DFT results

HSE06 hybrid DFT run on interstitial tungsten embedded within a suspended 2H-phase WS₂ monolayer subjected to 2% equibiaxial tension (remark: the same atoms are lower as another defect; not checked against measurements) finished: binding energy of the free neutral atom to the sheet (positive if bound) = 2.47 eV
HSE06 hybrid DFT run on interstitial vanadium inside the layer in free-standing monolayer 2H-MoTe2 (remark: not checked against measurements) finished: binding energy of the free neutral atom to the sheet (positive if bound) = 3.12 eV
rev-vdW-DF2 run on intralayer interstitial B in free-standing monolayer MoS₂ (2H phase) (remark: the same atoms are lower as another defect; not checked against measurements) finished: binding energy of the free neutral atom to the sheet (positive if bound) = 2.60 eV